First-principles data

| Formula | Case | Theory | Remark | d(In–C) at the TS (bond cleaved) [Å] | Minimum possible magnitude of the imaginary frequency at the saddle point [cm-1] |
|---|---|---|---|---|---|
| Ru(0001), with a quarter layer of O in hcp hollows (2×2) | reaction InMe3 → InMe2* + Me* (dissociative adsorption), 1.01 nm² cell | r2SCAN+rVV10 | the saddle covers only a later part of the step; the saddle may be that of another motion | 2.72 | 29 |